Computed values

Ba5SrTi4O14 (Amm2), +1% uniaxial strain along [001], other dimensions held
functional: CHGNet 0.3.0 (machine-learned potential)
energy difference ΔE with respect to the unstrained lattice: 0.586 meV per atom
uniaxial stress (tension positive): 1.335 GPa

BaSi2 (P4332), +1.5% biaxial strain in the (001) plane
functional: PBEsol
energy difference ΔE with respect to the unstrained lattice: 3.045 meV per atom
avg. in-plane stress (+ = tension): 1.348 GPa

ReCaF₆ (R3̄), -2.4% uniaxial deformation along [0001]
functional: SevenNet-0 (machine-learned potential)
remark: doubtful
energy difference ΔE with respect to the unstrained lattice: 0.652 meV per atom
uniaxial stress (tension positive): -0.438 GPa

GaAgS₂ (P3m1), +1.5% uniaxial deformation along [112̄0]
functional: SCAN+rVV10
energy difference ΔE with respect to the unstrained lattice: 0.684 meV per atom
uniaxial stress (tension positive): 1.063 GPa

RbYbSe2 (R-3m), -0.5% biaxial strain in the (0001) plane
functional: r2SCAN
remark: 4f levels left out
energy difference ΔE with respect to the unstrained lattice: 0.423 meV per atom
avg. in-plane stress (+ = tension): -0.457 GPa

SnS (P21/m), -1.5% biaxial strain in the (010) plane
functional: PET-MAD-S 1.6 (machine-learned potential)
energy difference ΔE with respect to the unstrained lattice: 1.575 meV per atom
avg. in-plane stress (+ = tension): -0.716 GPa

orthorhombic SnAg₃, (100) plane strained biaxially by -1%
functional: PET-OMat-S (machine-learned potential)
energy difference ΔE with respect to the unstrained lattice: 0.866 meV per atom
avg. in-plane stress (+ = tension): -0.628 GPa

InRu₄Zr₅ (P4/mmm), +2.4% uniaxial deformation along [100]
functional: HSE06
energy difference ΔE with respect to the unstrained lattice: 8.614 meV per atom
uniaxial stress (tension positive): 6.128 GPa

ZnAl2SnN4 (Pm), +1% biaxial strain in the (001) plane
functional: LDA
energy difference ΔE with respect to the unstrained lattice: 2.556 meV per atom
avg. in-plane stress (+ = tension): 3.471 GPa

GaIn₅Sb₅As (P3m1), (0001) plane strained biaxially by -0.75%
functional: PBEsol
energy difference ΔE with respect to the unstrained lattice: 1.132 meV per atom
avg. in-plane stress (+ = tension): -0.714 GPa

Ga₅InP₂Sb₄ (P3m1), (0001) plane strained biaxially by -1.5%
functional: SOGGA
energy difference ΔE with respect to the unstrained lattice: 5.054 meV per atom
avg. in-plane stress (+ = tension): -1.981 GPa

Al₃B₄P₅As₂ (Imm2), (010) plane strained biaxially by +0.75%
functional: PET-OMAD-S+D3(BJ) (machine-learned potential)
energy difference ΔE with respect to the unstrained lattice: 1.401 meV per atom
avg. in-plane stress (+ = tension): 1.955 GPa

MgSr₃Ba₄Ge₄ (Pm), (001) plane strained biaxially by +1.5%
functional: MACE-MPA-0+D3(BJ) (machine-learned potential)
energy difference ΔE with respect to the unstrained lattice: 2.065 meV per atom
avg. in-plane stress (+ = tension): 0.650 GPa

ordered Cd₀.₂Zn₀.₈Se₀.₈Te₀.₂ (R3m), (0001) plane strained biaxially by +1%
functional: Stillinger-Weber (force field)
energy difference ΔE with respect to the unstrained lattice: 2.172 meV per atom
avg. in-plane stress (+ = tension): 1.387 GPa

ordered Rb₀.₅Na₂.₅As (Immm), under biaxial strain of +1% in the (010) plane, other dimensions fixed
functional: PBEsol
energy difference ΔE with respect to the unstrained lattice: 0.338 meV per atom
avg. in-plane stress (+ = tension): 0.347 GPa

delafossite CuScO₂ (R3̄m), (112̄0) plane strained biaxially by +3%
functional: PET-MAD-S 1.6 (machine-learned potential)
energy difference ΔE with respect to the unstrained lattice: 23.32 meV per atom
avg. in-plane stress (+ = tension): 9.190 GPa

Y3ScO6 (R-3), +1.5% uniaxial strain along [0001]
functional: PBEsol
energy difference ΔE with respect to the unstrained lattice: 1.167 meV per atom
uniaxial stress (tension positive): 1.927 GPa

C8H8OS2 (P-1), +1.5% biaxial strain in the (001) plane, other dimensions held
functional: rVV10
energy difference ΔE with respect to the unstrained lattice: 0.320 meV per atom
avg. in-plane stress (+ = tension): 0.388 GPa

Li2SnF6 (P321), -1% biaxial strain in the (10-10) plane
functional: MACE-MPA-0 (machine-learned potential)
energy difference ΔE with respect to the unstrained lattice: 0.461 meV per atom
avg. in-plane stress (+ = tension): -0.603 GPa

Co₂Np (Fd3̄m), (001) plane strained biaxially by +0.75%
functional: MACE-MPA-0 (machine-learned potential)
energy difference ΔE with respect to the unstrained lattice: 0.386 meV per atom
avg. in-plane stress (+ = tension): 0.559 GPa

TiV3O8 (Pm), +3.6% shear strain between [100] and [010]
functional: MACE-MPA-0 (machine-learned potential)
energy difference ΔE with respect to the unstrained lattice: 1.253 meV per atom
σ_shear: 0.660 GPa

PtFe₇ (Cmmm), (010) plane strained biaxially by -1%
functional: PET-OMat-S (machine-learned potential)
energy difference ΔE with respect to the unstrained lattice: 2.544 meV per atom
avg. in-plane stress (+ = tension): -3.397 GPa

ordered Mg₀.₄Cd₀.₄Hg₀.₂Te (Cm), (001) plane strained biaxially by -2%
functional: PET-MAD-S 1.6 (machine-learned potential)
energy difference ΔE with respect to the unstrained lattice: 3.786 meV per atom
avg. in-plane stress (+ = tension): -0.916 GPa

Al₇Ta₆ (R3̄m), -3% uniaxial deformation along [112̄0]
functional: EAM (force field)
energy difference ΔE with respect to the unstrained lattice: 4.971 meV per atom
uniaxial stress (tension positive): -3.079 GPa